LAK on r2SCAN geometries run on In-Ga-Zn oxide (amorphous, 1:2:1 metal atomic ratio), Ga atom (neighbours O at 1.78, 1.79 and 1.89 Å; nearest metal Zn at 2.73 Å; 1.83 Å from the defect) at an O vacancy with one H 3.8 Å away (charge 0; as H on metal; the missing O was bonded to 1 In and 2 Ga; the metals nearest to the vacant site are In at 1.5 Å, Ga at 1.8 Å, Zn at 2.3 Å, Ga at 2.8 Å and Zn at 3.7 Å) (remark: a learned potential made the glass; this form is never the stable one in HSE06) finished: s-like net spin within the atom's PAW radius = 0.025 electrons, p-orbital spin population in the atom's PAW sphere = 0.063 electrons, on-site d spin population (PAW sphere) = 0.017 electrons
rev-vdW-DF2 run on bare Ir(111) substrate, ordered monolayer of the thiol C7H8S (R-SH → RS* + ½ H2, R = benzyl), 5.24 molecules per nm², 2 per cell (remark: not checked against measurements) finished: bare-surface work function Φ_0 = 5.78 eV
HSE06 run on wurtzite AlN [P63mc], O on N's site next to O on N's site, charge +1, spin 1/2, about Cs symmetry, nucleus: Al with 4 N at 1.88 to 1.90 Å, 3.12 Å from the atom with the most spin (remark: this charge is never the stable one; the isotropic part lacks core polarization) finished: isotropic hyperfine parameter a for ²⁷Al = 25.2 MHz, ²⁷Al anisotropic hyperfine constant b (A∥ = a + 2b) = 1.51 MHz
r²SCAN run on scandium nitride [#225], in tension along [100], other stresses relaxed (remark: not checked against measurements; approximate; only a few wavevectors were tested) finished: soft-phonon-limited theoretical strength (true stress) = 12.9 GPa, tensile engineering strain at first instability = 4.6 %
transition-state theory on RPBE with PBEsol's prefactor run on single Cu adatom at a close-packed step of V(110) (remark: the same calculation in r2SCAN+rVV10 missed its lab check on barriers; the program warned about an electronic state) finished: Γ_hop per path on the terrace at 25 °C = 6.2e+08 s⁻¹, Γ_hop per path on the terrace at 100 °C = 3e+09 s⁻¹, Γ_hop per path on the terrace at 250 °C = 1.8e+10 s⁻¹, Γ_hop per path on the terrace at 400 °C = 4.9e+10 s⁻¹
r2SCAN on HSE06 geometries run on monoclinic HfO2 [P21/c], C on O's site next to interstitial Li, charge 0, spin 1/2, on the O site with 4 Hf at a mean 2.20 Å, about C1 symmetry, nucleus: O with 4 Hf at 2.16 to 2.28 Å, 2.64 Å from the atom with the most spin (remark: in a test radical the isotropic part was over 25% off the all-electron value) finished: a_iso(¹⁷O) = -12.9 MHz, anisotropic part b of the ¹⁷O hyperfine interaction (A∥ = a_iso + 2b) = -5.57 MHz
r2SCAN+rVV10 run on amorphous InGaZnO4 with a surface OH density of 6.9 nm⁻², band of the Ga-O stretch of OH bonded to Ga (one mode per cell) at the reacting site after the step O-MoO2Cl* + H2O → O-MoO2(OH)* + HCl (earlier: MoO2Cl2 binds at O-H and loses Cl as HCl), 1.2 nm² cell (remark: not checked against measurements; one small patch, and a learned potential made the glass; the product may have lower forms) finished: absolute IR intensity A per cell (E-field perpendicular to the surface) = 20 km/mol
PBEsol (partly with r2SCAN force constants) + T-matrix and Boltzmann transport run on zincblende aluminum phosphide [#216], Ni at an interstitial site (Ni_i), neutral, 1e20 defects/cm³, 300 K, relaxation-time approximation (remark: the same calculation in r2SCAN missed its lab check) finished: ν at 50% cumulative κ_L = 2.9 THz, cutoff phonon mean free path for 50% accumulation of κ_lat = 100 nm
HSE06 run on zinc telluride [#216], vacancy–vacancy defect pair (VZn–VZn), in its lowest form at each charge (remark: the pair may not be bound; not checked against measurements) finished: formation enthalpy change ΔH_f of the defect (q = -4, E_F = E_VBM) at -1.5% hydrostatic volumetric strain = -134 meV, formation enthalpy change ΔH_f of the defect (q = -4, E_F = E_VBM) at +1.5% hydrostatic volumetric strain = 103 meV, strain-induced change in formation energy of the defect in charge state -4 with the Fermi level at the valence band maximum, most favourable orientation, (001) biaxial strain of -2% = -448 meV, strain-induced change in formation energy of the defect in charge state -4 with the Fermi level at the valence band maximum, most favourable orientation, (001) biaxial strain of +2% = -303 meV, E_form(ε = -1%) − E_form(ε = 0), uniaxial σ ∥ [110], q = -4, E_F = E_V, lowest-energy orientation = -243 meV, E_form(ε = +1%) − E_form(ε = 0), uniaxial σ ∥ [110], q = -4, E_F = E_V, lowest-energy orientation = -70 meV
LAK on r2SCAN geometries run on a-GaZnO (Ga:Zn = 1:2), Zn atom (bonded to 4 O; 3.61 Å from the defect) at an O vacancy holding two H (charge +2; as one H on metal and a hydroxyl; the missing O was bonded to 2 Ga and 1 Zn; nearest metals Ga at 1.9 Å, Ga at 1.9 Å, Ga at 2.9 Å, Zn at 3.0 Å and Zn at 3.3 Å) (remark: such values missed their lab check; a learned potential made the glass) finished: C_Q(⁶⁷Zn) = 19.5 MHz
r2SCAN+rVV10 run on clean CoSi2(111) surface with Si–Co–Si trilayer termination, surface Si atom (bonded to 4 Co and 3 Si, and to Hf of the adsorbate; 1.5 Å below the adsorbate-free surface's top heavy atom) beside reacted HfI4 (split into HfI3 (on Co and Si) and I (on Co and Si)), coverage 0.91 per nm² (remark: other products may be lower) finished: shortest Si–Co bond length = 2.23 Å, longest Si–Co bond length = 2.31 Å, min. Si-Si bond distance = 2.56 Å, longest Si–Si bond length = 2.61 Å, Si–Hf bond length to the adsorbate = 3.05 Å
PBEsol run on antimony cluster containing 5 atoms, supported on rhodium(111), unreacted with the surface (remark: the same calculation in r2SCAN+rVV10 missed its lab check) finished: flat-lying to heaped or upright conversion energy = 3.00 eV